Simulation summary

- Sn3Se5S [R3], 2D form, 2 layers: PBE+D3(BJ) (remark: doubtful) EA 5.3 eV